First-principles data

crystal	system	method	remark	ΔE_f per adsorbate at 0.5 nm^-2 vs. Cu(s), CH4(g), H2(g), mean [eV]	ΔE_f per adsorbate at 1.1 nm^-2 vs. Cu(s), CH4(g), H2(g), mean [eV]	ΔE_f per adsorbate at 2.7 nm^-2 vs. Cu(s), CH4(g), H2(g), mean [eV]	ΔE_f per adsorbate at 3.2 nm^-2 vs. Cu(s), CH4(g), H2(g), mean [eV]	ΔE_f per adsorbate at 4.3 nm^-2 vs. Cu(s), CH4(g), H2(g), mean [eV]	ΔE_f per adsorbate at 5.3 nm^-2 vs. Cu(s), CH4(g), H2(g), mean [eV]
adlayer of CuCp on Al/Cu-terminated θ-CuAl2(101)	A = 1.88 nm²	RPBE//rev-vdW-DF2	not checked against measurements	6.40	6.42	6.72	6.88	7.07	7.66